First-principles data

Compound, Symmetry, Functional, Remark, Result
CuCd4O5, C2/m, r2SCAN+U, -, volume 14.3 Å³ per atom
monoclinic Ca3Ga3As4, C2/m, r2SCAN, -, formation energy -0.87 eV per atom
rhombohedral La3CuO5, R3m, r2SCAN, -, formation energy -3.12 eV per atom
MgSiAs2, Pna21, r2SCAN+rVV10, -, formation energy -0.41 eV per atom
cubic Sr3Sc2Si3O12, Ia-3d, HSE06, -, calculated least direct gap 5.51 eV
FeIn2Si, P4/nmm, r2SCAN, -, volume 18.2 Å³ per atom
rhombohedral La4Fe3Ru, R-3m, r2SCAN, -, calculated band gap 0.00 eV
C15 SrPt2, -, r2SCAN, -, bulk modulus 131 GPa
rhombohedral Bi4IrO9, R3, r2SCAN, the magnetic order is undecided, largest atomic moment 1.00 μB; magnetisation 0.00 T
monoclinic V3Se5, C2/m, r2SCAN+rVV10, -, volume 20.1 Å³ per atom
rhombohedral K6CdP2Te, R-3m, HSE06 under pressure (with r2SCAN's cells and pressures), -, least direct HSE06 gap's slope with the logarithm of the volume -2.76 eV
monoclinic Mn2VO5, C2/c, HSE06, -, calculated band gap 1.92 eV
tetragonal MnScN2, I41/amd, r2SCAN, -, net magnetic moment 0.00 μB per atom
orthorhombic RbLiAg2Cl4, I222, r2SCAN+rVV10, -, shear modulus 9 GPa; Young's modulus 25 GPa
tetragonal MnInAl2, P4/nmm, r2SCAN, -, density 5.37 g/cm³; energy above competing phases 23 meV/atom; cohesive energy 3.38 eV/atom; states at Fermi level 0.36 per eV per atom
orthorhombic MnWSiS6, I222, r2SCAN+rVV10, -, formation energy -0.64 eV per atom
orthorhombic LuNbO3, Immm, r2SCAN, -, formation energy -3.14 eV per atom
tetragonal CoGa2, P4/mmm, r2SCAN, -, formation energy -0.20 eV per atom
La2Sn2O5, R-3m, r2SCAN+rVV10, -, net magnetic moment 0.00 μB per atom
monoclinic RhSF, C2/m, r2SCAN, -, bulk modulus 37 GPa
rhombohedral SnV7(BO3)8, R-3, r2SCAN+U, -, formation energy -2.58 eV per atom
cubic ZrFeBi, F-43m, PBEsol, -, density 9.91 g/cm³; energy above competing phases 153 meV/atom; states at Fermi level 0.80 per eV per atom
rhombohedral Zn3WO6, R3, "PET-MAD, harmonic, on a structure that the potential relaxed and DFT didn't", -, "lowest optical phonon at Γ (negative if imaginary) by a learned potential 71 cm⁻¹; highest phonon at Γ without the LO shift by a learned potential 805 cm⁻¹; lowest phonon among the waves that double the cell (negative if imaginary) by a learned potential 56 cm⁻¹; most imaginary phonon (negative, or 0 if there is none) by a learned potential 0 cm⁻¹; top of the phonon spectrum by a learned potential 830 cm⁻¹; mean phonon frequency by a learned potential 332 cm⁻¹"
MgGaAsPo, R3m, r2SCAN, -, formation energy -0.45 eV per atom